| Crystal | Case | Theory | Remark | Result |
|---|---|---|---|---|
| isolated slab with 6 metal-atom layers built from bulk P42/nmc HfO2 in the (001) orientation | indexed on a 3.6 × 3.6 × 5.2 Å cell, with 2 × (O added as a peroxide) on each face per 25 Å² cell | HSE06 on r²SCAN+rVV10 geometries | not checked against measurements; it may have no barrier to the lower form; only metastable; the k-mesh can miss a band edge | surface ionization potential on the side where the vacuum level lies higher 8.73 eV; IP (surface with the lower vacuum level) 7.09 eV; electron affinity χ on the side with the higher vacuum level 4.62 eV; depth of the conduction band minimum below the lower of the two surface vacuum levels 2.98 eV; computed E_gap (counting any surface states) 4.11 eV |
| isolated slab with 6 metal-atom layers built from bulk ferroelectric Pca21 ZrO2 in the (100) orientation | polar axis c, with 1 HF taken up on each face per 26 Å² cell | HSE06 on r²SCAN+rVV10 geometries | not checked against measurements; sensitive to the arrangement of H; the k-mesh can miss a band edge | ionisation energy I (mean of top and bottom faces) 8.77 eV; mean electron affinity of the two faces 3.15 eV; computed E_gap (counting any surface states) 5.61 eV |